Relaxed structures from a DFT study of Ca on Al's site next to a vacancy of Al in Al2O3 (R-3c)

They can include metastable forms and reference structures, such as a clean host or a free molecule. Learned potentials proposed many of the starting structures, and made any amorphous part.

A periodic cell (Al74CaO114, charge -2), relaxed in HSE06:
189
Lattice="4.7529 10.9763 -4.3267 7.1293 -9.6043 -4.3267 -11.8822 -1.372 -4.3267" pbc="T T T"
O 1.661 0.075 -11.959
O -0.723 -1.5 -11.906
O -0.931 1.367 -11.809
Al 0.04 -0.038 -11.128
Al -0.002 2.749 -10.911
Al 0.01 -2.773 -10.593
Al -2.398 1.331 -10.571
Al 2.441 1.351 -10.619
O 0.834 4.09 -9.985
O 0.744 1.213 -9.907
O -1.632 2.849 -9.853
O -1.629 -5.361 -9.765
O 0.933 -4.131 -9.751
O 0.754 -1.3 -9.762
O 3.171 2.792 -9.813
O -3.83 -4.115 -9.734
O 3.109 -2.87 -9.74
O -1.641 -2.847 -9.748
O -4.029 -1.257 -9.713
O 5.481 -1.254 -9.725
O -1.45 -0.006 -9.689
O 3.305 -0.034 -9.744
O -4.031 1.252 -9.722
O 5.476 1.258 -9.717
O -3.823 4.115 -9.745
O -1.636 5.39 -9.699
Al -4.733 -5.64 -8.894
Al -0.014 -5.485 -8.894
Al -2.361 -1.376 -8.886
Al 2.403 -1.405 -8.896
Al 7.122 -1.351 -8.864
Al -4.715 2.76 -8.896
Al 4.725 2.777 -8.902
Al -2.374 6.848 -8.875
Al 0.069 -0.025 -8.54
Al -2.399 -4.12 -8.434
Al 2.366 -4.136 -8.422
Al -4.76 0.009 -8.416
Al 4.737 0.009 -8.415
Al 9.502 0.025 -8.41
Al -2.177 4.063 -8.422
Al -4.739 8.233 -8.449
Ca 2.062 3.889 -8.2
O -0.907 -9.643 -7.6
O -0.725 -6.737 -7.593
O -3.297 -5.471 -7.62
O 1.445 -5.489 -7.581
O -5.486 -4.203 -7.559
O -0.727 -4.205 -7.609
O 4.01 -4.218 -7.567
O 1.65 -2.669 -7.574
O -3.102 -2.608 -7.575
O -5.68 -1.355 -7.567
O -0.906 -1.351 -7.586
O 3.846 -1.396 -7.57
O 8.586 -1.349 -7.557
O 1.673 -0.206 -7.591
O -3.091 -0.079 -7.56
O 6.385 -0.115 -7.555
O -5.465 1.49 -7.556
O 3.946 1.467 -7.567
O -3.224 2.722 -7.59
O 6.231 2.696 -7.58
O -5.453 4 -7.573
O 8.755 3.997 -7.592
O -7.845 5.594 -7.585
O -3.072 5.583 -7.569
O -5.66 6.848 -7.588
O -3.111 8.115 -7.571
O -3.098 -8.365 -7.507
O -5.531 -6.738 -7.524
O 6.407 -2.623 -7.538
O -0.32 1.458 -7.525
O 8.783 1.472 -7.54
O 0.94 2.178 -7.521
O 4.172 3.979 -7.54
O 1.551 5.823 -7.516
O -0.939 6.914 -7.549
O -0.708 4.07 -7.395
Al -4.717 5.489 -6.754
Al -7.182 -6.864 -6.743
Al 2.36 -6.856 -6.723
Al -2.354 -6.829 -6.698
Al 4.765 -2.754 -6.714
Al -4.76 -2.728 -6.725
Al -0.014 -2.742 -6.743
Al 9.505 -2.737 -6.734
Al -7.137 1.368 -6.723
Al 7.131 1.358 -6.732
Al 4.757 5.48 -6.75
Al -0.032 5.577 -6.682
Al -2.367 9.597 -6.736
Al 2.347 1.206 -6.628
Al -2.519 1.366 -6.606
Al -0.018 -5.478 -6.252
Al 4.74 -5.488 -6.253
Al -4.782 -5.437 -6.285
Al -2.373 -1.376 -6.252
Al 2.37 -1.442 -6.253
Al -9.508 2.754 -6.26
Al 4.757 2.754 -6.27
Al 2.371 -9.584 -6.219
Al -7.149 -1.375 -6.232
Al 7.133 -1.386 -6.221
Al -4.792 2.769 -6.243
Al -2.38 6.869 -6.249
Al 2.355 6.896 -6.249
Al 7.132 6.853 -6.25
Al -0.083 2.838 -6.104
O 5.581 -6.854 -5.526
O -1.65 -5.543 -5.481
O 7.901 -5.525 -5.532
O 3.041 2.634 -5.493
O 3.11 -8.115 -5.408
O 0.924 -6.853 -5.419
O 3.085 -5.588 -5.42
O -8.77 -4.013 -5.413
O -4.029 -3.974 -5.414
O 0.725 -4 -5.415
O 5.48 -4.008 -5.398
O 3.3 -2.761 -5.403
O -6.212 -2.732 -5.396
O -1.46 -2.736 -5.416
O -8.788 -1.488 -5.427
O -4.03 -1.453 -5.417
O 0.715 -1.49 -5.419
O 5.476 -1.48 -5.396
O -6.409 0.115 -5.415
O -1.665 0.134 -5.434
O 3.089 0.059 -5.393
O -8.592 1.377 -5.404
O -3.884 1.391 -5.384
O 5.654 1.371 -5.405
O -6.416 2.637 -5.415
O -1.702 2.614 -5.387
O -4.019 4.229 -5.418
O 5.506 4.218 -5.378
O 0.78 4.25 -5.409
O -1.46 5.533 -5.355
O 3.305 5.485 -5.43
O 5.487 6.739 -5.413
O 0.715 6.787 -5.356
O 3.101 8.354 -5.402
O 0.915 9.624 -5.387
O 0.901 1.365 -5.304
Al 4.86 -8.136 -4.561
Al -2.376 -4.147 -4.568
Al 2.37 -4.129 -4.562
Al 4.742 -0.004 -4.553
Al -9.639 0.052 -4.577
Al 4.755 8.223 -4.578
Al -4.778 0.005 -4.542
Al -0.02 -0.008 -4.541
Al -2.384 4.148 -4.538
Al 2.395 4.119 -4.546
Al 2.375 -6.888 -4.098
Al -0.008 -2.75 -4.095
Al 4.776 -2.755 -4.083
Al -4.736 -2.731 -4.081
Al -7.167 1.36 -4.082
Al 4.77 5.479 -4.107
Al -2.374 1.398 -3.997
Al 2.32 1.376 -4.018
Al 0.009 5.5 -4.039
O 1.644 -2.865 -3.252
O -0.74 -1.264 -3.253
O 1.458 -0.058 -3.271
O 4.009 1.268 -3.26
O -3.157 2.881 -3.281
O -0.93 4.118 -3.273
O 3.853 4.11 -3.264
O 1.687 5.413 -3.287
O 1.663 -5.38 -3.248
O -0.919 -4.11 -3.249
O 3.824 -4.104 -3.244
O -3.098 -2.763 -3.248
O 4.033 -1.266 -3.245
O -5.475 -1.249 -3.239
O -3.307 0.025 -3.232
O -0.739 1.244 -3.241
O -5.505 1.261 -3.24
O 1.666 2.879 -3.249
Al 2.379 -1.383 -2.409
Al -2.379 -1.34 -2.389
Al -0.004 2.747 -2.187
Al 0.008 -0.009 -1.932
O 0.764 1.403 -1.201
O 0.917 -1.409 -1.103
O -1.64 -0.104 -1.058

A periodic cell (Al74CaO114, charge -3, net moment 1 μB), relaxed in HSE06:
189
Lattice="4.7529 10.9763 -4.3267 7.1293 -9.6043 -4.3267 -11.8822 -1.372 -4.3267" pbc="T T T"
O -0.726 -1.499 -11.901
O 1.651 0.082 -11.933
O -0.928 1.367 -11.8
Al 0.026 -0.042 -11.074
Al -0.007 2.753 -10.9
Al 0.007 -2.758 -10.581
Al -2.4 1.332 -10.572
Al 2.432 1.361 -10.601
O 0.837 4.102 -10.002
O 0.728 1.248 -9.87
O -1.643 2.859 -9.865
O -1.626 -5.365 -9.772
O 0.931 -4.124 -9.75
O 3.195 2.802 -9.828
O -3.829 4.12 -9.752
O -3.831 -4.122 -9.743
O -1.647 -2.851 -9.747
O 3.098 -2.855 -9.735
O -4.028 -1.265 -9.718
O 0.729 -1.276 -9.746
O 5.478 -1.253 -9.723
O -1.463 -0.011 -9.706
O 3.3 -0.022 -9.734
O -4.029 1.252 -9.721
O 5.485 1.255 -9.723
O -1.646 5.396 -9.71
Al -4.733 -5.644 -8.904
Al -0.005 -5.487 -8.905
Al -2.359 -1.374 -8.875
Al 2.361 -1.38 -8.892
Al 7.123 -1.357 -8.865
Al -4.714 2.763 -8.888
Al 4.74 2.766 -8.898
Al -2.379 6.848 -8.87
Al -2.396 -4.118 -8.44
Al 2.374 -4.126 -8.425
Al -4.755 0.004 -8.409
Al 4.742 0.001 -8.414
Al 9.504 0.025 -8.409
Al -0.002 0.111 -8.447
Al -2.189 4.058 -8.43
Al -4.748 8.242 -8.435
Ca 2.134 3.993 -8.26
O -0.91 -9.64 -7.6
O -0.72 -6.734 -7.603
O -3.296 -5.471 -7.634
O 1.45 -5.484 -7.584
O -5.488 -4.201 -7.561
O -0.722 -4.205 -7.615
O 4.012 -4.216 -7.57
O 1.645 -2.659 -7.573
O -3.108 -2.625 -7.573
O -5.684 -1.362 -7.566
O -0.922 -1.362 -7.577
O 3.833 -1.388 -7.567
O 8.588 -1.353 -7.56
O 1.646 -0.175 -7.575
O -3.116 -0.111 -7.557
O 6.391 -0.121 -7.556
O -5.472 1.485 -7.562
O 4.001 1.459 -7.557
O -3.258 2.739 -7.594
O 6.251 2.696 -7.579
O -5.464 4.005 -7.572
O 8.756 3.999 -7.598
O -7.847 5.594 -7.585
O -3.081 5.589 -7.57
O -5.664 6.852 -7.581
O -3.116 8.121 -7.564
O -3.1 -8.365 -7.502
O -5.533 -6.735 -7.53
O 6.404 -2.628 -7.544
O 8.783 1.472 -7.545
O 1.246 2.315 -7.456
O 4.2 3.976 -7.534
O 1.539 5.859 -7.517
O -0.945 6.913 -7.546
O -0.74 1.386 -7.437
O -0.709 4.076 -7.444
Al -4.725 5.486 -6.75
Al -7.184 -6.86 -6.748
Al 2.37 -6.857 -6.731
Al -2.354 -6.824 -6.721
Al 4.759 -2.752 -6.72
Al -4.76 -2.728 -6.724
Al -0.02 -2.735 -6.748
Al 9.504 -2.743 -6.739
Al -7.131 1.371 -6.725
Al -2.401 1.361 -6.689
Al 7.138 1.352 -6.728
Al -0.036 5.549 -6.684
Al 4.763 5.483 -6.743
Al -2.369 9.604 -6.734
Al 2.396 1.225 -6.623
Al -0.009 -5.475 -6.262
Al 4.745 -5.49 -6.266
Al -4.789 -5.434 -6.291
Al 2.362 -1.429 -6.25
Al -9.507 2.748 -6.273
Al -0.077 2.745 -6.268
Al -4.752 2.751 -6.253
Al 4.778 2.753 -6.262
Al 7.131 6.857 -6.251
Al 2.378 -9.585 -6.228
Al -7.152 -1.373 -6.228
Al -2.379 -1.369 -6.245
Al 7.134 -1.39 -6.225
Al -2.387 6.87 -6.245
Al 2.351 6.9 -6.246
O 5.583 -6.851 -5.524
O -1.648 -5.52 -5.499
O 7.905 -5.53 -5.536
O 3.112 -8.114 -5.411
O 0.929 -6.853 -5.422
O 3.088 -5.586 -5.424
O -8.775 -4.012 -5.409
O -4.036 -3.974 -5.416
O 0.728 -4.001 -5.417
O 5.478 -4.007 -5.399
O 3.297 -2.758 -5.405
O -6.22 -2.733 -5.393
O -1.461 -2.737 -5.413
O -8.79 -1.488 -5.414
O -4.039 -1.464 -5.414
O 0.715 -1.499 -5.411
O 5.478 -1.482 -5.397
O -6.404 0.114 -5.414
O -1.687 0.091 -5.363
O 3.107 0.053 -5.39
O -8.589 1.377 -5.402
O -3.85 1.378 -5.411
O 5.667 1.367 -5.4
O -6.4 2.635 -5.421
O -1.679 2.627 -5.382
O 3.089 2.621 -5.449
O -4.017 4.235 -5.42
O 0.758 4.224 -5.436
O 5.513 4.223 -5.375
O -1.465 5.532 -5.362
O 3.301 5.48 -5.436
O 5.483 6.742 -5.413
O 0.713 6.784 -5.355
O 3.101 8.353 -5.399
O 0.916 9.622 -5.387
O 0.916 1.333 -5.309
Al 4.866 -8.135 -4.562
Al -2.38 -4.12 -4.572
Al 2.372 -4.128 -4.565
Al -4.76 0.015 -4.555
Al -9.641 0.054 -4.566
Al -2.367 4.127 -4.555
Al 2.372 4.105 -4.568
Al 4.753 8.224 -4.569
Al -0.023 -0.007 -4.542
Al 4.748 -0.005 -4.547
Al 2.379 -6.887 -4.104
Al 4.776 -2.754 -4.087
Al -4.744 -2.729 -4.076
Al -0.006 -2.749 -4.095
Al -7.16 1.358 -4.088
Al 0.006 5.484 -4.056
Al 4.764 5.474 -4.102
Al -2.365 1.392 -4.047
Al 2.318 1.37 -4.025
O 1.665 -5.378 -3.25
O -0.918 -4.112 -3.251
O -3.097 -2.747 -3.252
O 1.464 -0.063 -3.261
O -3.153 2.876 -3.287
O 1.663 2.873 -3.25
O -0.931 4.124 -3.262
O 3.849 4.109 -3.261
O 1.684 5.407 -3.298
O 3.823 -4.102 -3.248
O 1.645 -2.866 -3.248
O -0.729 -1.273 -3.235
O 4.032 -1.27 -3.24
O -5.479 -1.247 -3.24
O -3.312 0.032 -3.226
O -0.738 1.241 -3.233
O -5.501 1.265 -3.247
O 4.01 1.261 -3.248
Al 2.38 -1.383 -2.4
Al -2.376 -1.33 -2.391
Al -0.005 2.741 -2.198
Al 0.011 -0.007 -1.931
O 0.766 1.404 -1.196
O 0.917 -1.406 -1.091
O -1.639 -0.104 -1.055

A periodic cell (Al74CaO114, charge -2), relaxed in DD-r2SCAN (32.2% exact exchange):
189
Lattice="4.7188 10.8976 -4.2966 7.0782 -9.5354 -4.2966 -11.797 -1.3622 -4.2966" pbc="T T T"
O 1.65 0.072 -11.876
O -0.717 -1.491 -11.826
O -0.921 1.355 -11.73
Al 0.039 -0.04 -11.052
Al 0 2.727 -10.837
Al 0.012 -2.755 -10.523
Al -2.379 1.321 -10.502
Al 2.424 1.338 -10.549
O 0.829 4.059 -9.915
O 0.74 1.203 -9.838
O -1.618 2.826 -9.786
O -1.615 -5.325 -9.699
O -3.801 -4.088 -9.669
O 0.927 -4.102 -9.686
O 3.09 -2.851 -9.675
O -1.627 -2.828 -9.683
O 0.75 -1.293 -9.697
O 5.444 -1.247 -9.661
O 3.282 -0.035 -9.679
O -4.001 1.242 -9.657
O 5.439 1.248 -9.653
O 3.15 2.769 -9.748
O -3.794 4.085 -9.68
O -3.998 -1.25 -9.649
O -1.438 -0.009 -9.628
O -1.622 5.351 -9.636
Al -4.699 -5.601 -8.833
Al -0.011 -5.448 -8.834
Al -2.343 -1.368 -8.827
Al 2.387 -1.397 -8.837
Al 7.072 -1.342 -8.805
Al -4.68 2.739 -8.836
Al 4.694 2.757 -8.843
Al -2.355 6.798 -8.816
Al 0.068 -0.026 -8.485
Al -2.38 -4.093 -8.378
Al 2.351 -4.108 -8.368
Al -4.723 0.007 -8.361
Al 4.705 0.008 -8.36
Al 9.435 0.022 -8.355
Al -2.16 4.032 -8.368
Al -4.703 8.174 -8.393
Ca 2.045 3.853 -8.134
O -3.271 -5.434 -7.567
O -0.72 -4.176 -7.558
O -0.898 -9.575 -7.549
O -3.074 -8.306 -7.457
O -5.489 -6.692 -7.474
O -0.718 -6.691 -7.542
O 1.438 -5.451 -7.531
O -5.445 -4.174 -7.509
O 3.983 -4.188 -7.518
O 1.64 -2.652 -7.525
O -3.078 -2.592 -7.525
O 6.362 -2.606 -7.489
O 3.82 -1.386 -7.52
O -5.636 -1.347 -7.517
O -0.896 -1.344 -7.537
O 8.527 -1.341 -7.507
O 1.66 -0.205 -7.541
O -3.065 -0.079 -7.512
O 6.34 -0.115 -7.505
O -0.331 1.44 -7.472
O -5.424 1.477 -7.507
O 3.916 1.456 -7.519
O 8.722 1.459 -7.491
O 0.918 2.154 -7.474
O -3.199 2.701 -7.54
O 6.189 2.675 -7.531
O -5.412 3.971 -7.523
O 4.147 3.952 -7.492
O 8.694 3.968 -7.54
O -3.048 5.541 -7.52
O -7.787 5.551 -7.535
O 1.541 5.783 -7.467
O -5.617 6.797 -7.538
O -0.93 6.864 -7.5
O -3.087 8.056 -7.521
O -0.701 4.04 -7.348
Al -7.127 -6.814 -6.698
Al 2.346 -6.808 -6.678
Al -4.723 -2.71 -6.681
Al -0.012 -2.725 -6.698
Al 4.732 -2.735 -6.67
Al 9.439 -2.719 -6.688
Al 7.081 1.347 -6.688
Al -7.082 1.357 -6.678
Al -4.682 5.447 -6.709
Al 4.725 5.441 -6.705
Al -2.347 9.527 -6.691
Al -2.335 -6.782 -6.65
Al 2.329 1.196 -6.586
Al -2.488 1.356 -6.568
Al -0.029 5.537 -6.638
Al 2.356 -9.517 -6.18
Al -4.743 -5.399 -6.243
Al -0.015 -5.441 -6.212
Al 4.709 -5.449 -6.213
Al -7.095 -1.365 -6.192
Al -2.354 -1.368 -6.211
Al 2.354 -1.432 -6.213
Al 7.083 -1.377 -6.181
Al -9.437 2.732 -6.219
Al -4.752 2.746 -6.204
Al 4.725 2.734 -6.231
Al -2.361 6.819 -6.209
Al 2.341 6.846 -6.209
Al 7.084 6.803 -6.21
Al -0.081 2.818 -6.064
O 5.542 -6.805 -5.489
O 7.847 -5.486 -5.495
O 3.018 2.616 -5.462
O 3.091 -8.059 -5.373
O 0.921 -6.805 -5.385
O -1.635 -5.505 -5.443
O 3.066 -5.549 -5.384
O -8.704 -3.986 -5.379
O 0.723 -3.973 -5.38
O 5.442 -3.98 -5.364
O -3.998 -3.946 -5.379
O -6.166 -2.713 -5.362
O -1.448 -2.718 -5.381
O 3.277 -2.742 -5.368
O -8.723 -1.477 -5.391
O 0.712 -1.48 -5.384
O 5.439 -1.469 -5.362
O -3.998 -1.442 -5.383
O -6.36 0.112 -5.381
O -1.649 0.131 -5.397
O 3.068 0.059 -5.359
O -8.527 1.366 -5.37
O -3.85 1.378 -5.352
O 5.614 1.361 -5.371
O -6.365 2.617 -5.381
O -1.687 2.596 -5.352
O -3.987 4.196 -5.384
O 0.779 4.219 -5.377
O 3.283 5.445 -5.395
O 5.45 6.691 -5.378
O 3.081 8.292 -5.367
O 0.909 9.554 -5.352
O 0.895 1.355 -5.272
O 5.469 4.186 -5.344
O -1.447 5.491 -5.322
O 0.712 6.739 -5.321
Al 4.829 -8.08 -4.531
Al -2.357 -4.12 -4.538
Al 2.355 -4.1 -4.532
Al -4.74 0.005 -4.513
Al -0.018 -0.009 -4.511
Al 4.71 -0.004 -4.524
Al -9.567 0.052 -4.546
Al -2.365 4.117 -4.508
Al 2.38 4.09 -4.516
Al 4.723 8.163 -4.548
Al 2.361 -6.84 -4.073
Al -4.7 -2.711 -4.056
Al -0.006 -2.731 -4.07
Al 4.743 -2.736 -4.058
Al -7.112 1.349 -4.057
Al 4.739 5.439 -4.082
Al -2.355 1.386 -3.976
Al 2.306 1.364 -3.996
Al 0.011 5.46 -4.015
O 1.45 -0.058 -3.25
O -3.131 2.859 -3.26
O -0.92 4.088 -3.253
O 1.676 5.373 -3.266
O 1.653 -5.343 -3.228
O -0.909 -4.08 -3.228
O 3.8 -4.075 -3.224
O 1.634 -2.844 -3.232
O -3.074 -2.742 -3.228
O -0.733 -1.256 -3.233
O 4.005 -1.257 -3.226
O -5.434 -1.242 -3.22
O -3.28 0.024 -3.213
O -0.732 1.236 -3.222
O -5.462 1.252 -3.221
O 3.982 1.259 -3.241
O 1.655 2.856 -3.23
O 3.828 4.079 -3.245
Al 2.364 -1.373 -2.394
Al -2.36 -1.331 -2.374
Al -0.002 2.726 -2.175
Al 0.009 -0.009 -1.921
O 0.761 1.391 -1.194
O 0.912 -1.399 -1.097
O -1.626 -0.105 -1.054

A periodic cell (Al74CaO114, charge -3, net moment 1 μB), relaxed in DD-r2SCAN (32.2% exact exchange):
189
Lattice="4.7188 10.8976 -4.2966 7.0782 -9.5354 -4.2966 -11.797 -1.3622 -4.2966" pbc="T T T"
O -0.719 -1.488 -11.819
O 1.64 0.082 -11.847
O -0.917 1.356 -11.719
Al 0.027 -0.043 -10.992
Al -0.006 2.733 -10.825
Al 0.008 -2.738 -10.509
Al -2.382 1.323 -10.501
Al 2.415 1.351 -10.527
O 0.833 4.073 -9.934
O 0.725 1.244 -9.794
O -1.63 2.838 -9.799
O 3.177 2.782 -9.762
O -1.612 -5.328 -9.708
O -3.803 -4.096 -9.679
O 0.925 -4.093 -9.685
O -1.635 -2.832 -9.682
O 3.078 -2.833 -9.67
O -3.997 -1.26 -9.655
O 0.724 -1.267 -9.68
O 5.441 -1.246 -9.657
O 3.278 -0.021 -9.667
O -3.999 1.243 -9.655
O 5.45 1.245 -9.658
O -3.801 4.09 -9.687
O -1.454 -0.012 -9.641
O -1.633 5.358 -9.647
Al -4.698 -5.605 -8.843
Al -0.002 -5.448 -8.846
Al -2.343 -1.366 -8.815
Al 2.341 -1.367 -8.832
Al 7.076 -1.349 -8.806
Al -4.678 2.743 -8.827
Al 4.713 2.743 -8.839
Al -2.361 6.797 -8.81
Al -2.377 -4.09 -8.385
Al 2.36 -4.095 -8.371
Al -4.721 0.003 -8.354
Al 4.714 -0.003 -8.36
Al 9.438 0.023 -8.354
Al -0.017 0.12 -8.379
Al -2.172 4.024 -8.376
Al -4.713 8.184 -8.378
Ca 2.136 3.988 -8.21
O -0.713 -6.686 -7.552
O -3.27 -5.433 -7.582
O -0.715 -4.175 -7.565
O -0.901 -9.571 -7.548
O -3.077 -8.304 -7.452
O -5.491 -6.688 -7.48
O 1.444 -5.444 -7.534
O -5.447 -4.172 -7.512
O 3.985 -4.185 -7.521
O -3.084 -2.61 -7.523
O 1.633 -2.637 -7.523
O 6.359 -2.611 -7.495
O -5.642 -1.354 -7.515
O -0.916 -1.352 -7.526
O 3.806 -1.378 -7.516
O 8.529 -1.346 -7.511
O 1.633 -0.163 -7.523
O -3.099 -0.117 -7.507
O 6.349 -0.122 -7.507
O 3.984 1.444 -7.506
O -5.432 1.473 -7.513
O 8.723 1.46 -7.495
O -3.237 2.719 -7.543
O 6.212 2.676 -7.529
O 4.18 3.947 -7.485
O -5.425 3.977 -7.522
O 8.696 3.971 -7.546
O -3.057 5.547 -7.52
O -7.79 5.552 -7.535
O 1.526 5.828 -7.469
O -5.621 6.802 -7.531
O -0.936 6.863 -7.495
O -3.093 8.063 -7.513
O -0.752 1.385 -7.386
O 1.282 2.307 -7.41
O -0.695 4.046 -7.406
Al -7.13 -6.81 -6.703
Al -2.335 -6.775 -6.679
Al 2.356 -6.808 -6.686
Al -4.724 -2.71 -6.679
Al -0.02 -2.715 -6.703
Al 4.727 -2.733 -6.675
Al 9.438 -2.726 -6.695
Al -2.379 1.344 -6.653
Al 7.09 1.34 -6.683
Al -7.078 1.361 -6.68
Al -4.69 5.445 -6.705
Al 4.734 5.446 -6.697
Al -2.351 9.535 -6.689
Al 2.405 1.205 -6.572
Al -0.033 5.507 -6.641
Al 2.365 -9.516 -6.189
Al 4.714 -5.451 -6.226
Al -4.752 -5.394 -6.25
Al -0.005 -5.435 -6.223
Al -7.099 -1.363 -6.186
Al -2.362 -1.359 -6.204
Al 2.346 -1.423 -6.209
Al 7.084 -1.383 -6.186
Al -9.436 2.726 -6.234
Al -4.714 2.73 -6.213
Al -0.088 2.709 -6.247
Al 4.753 2.733 -6.221
Al -2.368 6.819 -6.205
Al 7.082 6.808 -6.21
Al 2.337 6.853 -6.205
O 5.545 -6.802 -5.486
O -1.634 -5.475 -5.465
O 7.852 -5.491 -5.5
O 3.094 -8.057 -5.375
O 0.925 -6.804 -5.388
O 3.07 -5.546 -5.388
O -8.71 -3.983 -5.373
O 0.725 -3.973 -5.382
O 5.44 -3.979 -5.365
O -4.005 -3.945 -5.381
O -6.175 -2.714 -5.358
O -1.448 -2.716 -5.379
O 3.275 -2.74 -5.37
O -8.725 -1.476 -5.377
O -4.01 -1.454 -5.379
O 0.712 -1.487 -5.376
O 5.441 -1.472 -5.362
O 3.091 0.045 -5.351
O -6.356 0.112 -5.379
O -8.526 1.367 -5.367
O -3.821 1.366 -5.377
O 5.629 1.355 -5.363
O -6.351 2.616 -5.386
O 3.072 2.6 -5.418
O -3.987 4.204 -5.384
O 0.758 4.184 -5.415
O 3.278 5.439 -5.403
O 5.446 6.695 -5.378
O 3.082 8.293 -5.363
O 0.911 9.552 -5.352
O -1.675 0.085 -5.324
O 0.915 1.32 -5.285
O -1.668 2.609 -5.346
O 5.476 4.193 -5.34
O -1.451 5.488 -5.33
O 0.711 6.733 -5.32
Al 4.835 -8.079 -4.53
Al -2.362 -4.082 -4.543
Al 2.357 -4.099 -4.535
Al -4.723 0.014 -4.525
Al -0.021 -0.006 -4.515
Al 4.719 -0.008 -4.513
Al -9.57 0.055 -4.534
Al -2.348 4.094 -4.526
Al 2.355 4.072 -4.542
Al 4.721 8.165 -4.538
Al 2.367 -6.838 -4.079
Al -4.709 -2.709 -4.051
Al -0.002 -2.728 -4.069
Al 4.743 -2.736 -4.061
Al -7.106 1.348 -4.063
Al 4.731 5.434 -4.076
Al -2.346 1.382 -4.027
Al 2.302 1.359 -3.999
Al 0.007 5.443 -4.034
O -3.127 2.855 -3.266
O 1.672 5.365 -3.28
O 1.656 -5.34 -3.23
O -0.908 -4.082 -3.23
O 3.798 -4.073 -3.228
O 1.635 -2.845 -3.227
O -3.072 -2.722 -3.233
O -0.721 -1.265 -3.214
O 4.005 -1.263 -3.218
O -5.439 -1.239 -3.219
O 1.456 -0.063 -3.241
O -3.286 0.032 -3.205
O -0.729 1.233 -3.215
O -5.46 1.256 -3.227
O 3.982 1.251 -3.228
O 1.652 2.85 -3.233
O -0.921 4.093 -3.243
O 3.823 4.078 -3.243
Al 2.364 -1.374 -2.384
Al -2.356 -1.318 -2.377
Al -0.004 2.72 -2.187
Al 0.012 -0.007 -1.922
O 0.764 1.393 -1.189
O 0.912 -1.395 -1.085
O -1.624 -0.104 -1.05
